Computed values

According to r2SCAN, Hf4AuC2N (R-3m) has an Im ε_inter at ħω = 0.5 eV of 29, an Im ε_inter at ħω = 0.75 eV of 34, an Im ε_inter at ħω = 1 eV of 29, an Im ε_inter at ħω = 1.25 eV of 30, an Im ε_inter at ħω = 1.5 eV of 23 and an Im ε_inter at ħω = 2 eV of 8.7.
At the r2SCAN level, SrMg2ZnGe (I4mm) shows an Im ε_inter at ħω = 0.5 eV of 13, an Im ε_inter at ħω = 0.75 eV of 9.6, an Im ε_inter at ħω = 1 eV of 9.2, an Im ε_inter at ħω = 1.25 eV of 11, an Im ε_inter at ħω = 1.5 eV of 18 and an Im ε_inter at ħω = 2 eV of 27.
According to r2SCAN, Sr3Ag2Ga4 (C2/m) has an Im ε_inter at ħω = 0.5 eV of 50, an Im ε_inter at ħω = 0.75 eV of 46, an Im ε_inter at ħω = 1 eV of 28, an Im ε_inter at ħω = 1.25 eV of 26, an Im ε_inter at ħω = 1.5 eV of 23 and an Im ε_inter at ħω = 2 eV of 12.
According to r2SCAN+rVV10, Ba2PtBi5 (I4mm) has an Im ε_inter at ħω = 0.5 eV of 51, an Im ε_inter at ħω = 0.75 eV of 53, an Im ε_inter at ħω = 1 eV of 51, an Im ε_inter at ħω = 1.25 eV of 23, an Im ε_inter at ħω = 1.5 eV of 18 and an Im ε_inter at ħω = 2 eV of 17.
At the r2SCAN level, Mg4Ag3Al (P4/mmm) shows an Im ε_inter at ħω = 3 eV of 6.0 and an Im ε_inter at ħω = 5 eV of 1.6.
According to r2SCAN, MgAg5In2 (I4/mmm) has an Im ε_inter at ħω = 0.5 eV of 59, an Im ε_inter at ħω = 0.75 eV of 21, an Im ε_inter at ħω = 1 eV of 25, an Im ε_inter at ħω = 1.25 eV of 32, an Im ε_inter at ħω = 1.5 eV of 21 and an Im ε_inter at ħω = 2 eV of 7.9.
At the r2SCAN level, AuZnSb2 (Cm) shows an Im ε_inter at ħω = 3 eV of 17 and an Im ε_inter at ħω = 5 eV of 6.3.
At the r2SCAN level, AgZn5Ga2 (I4/mmm) shows an Im ε_inter at ħω = 0.5 eV of 82, an Im ε_inter at ħω = 0.75 eV of 35, an Im ε_inter at ħω = 1 eV of 40, an Im ε_inter at ħω = 1.25 eV of 48, an Im ε_inter at ħω = 1.5 eV of 48 and an Im ε_inter at ħω = 2 eV of 19.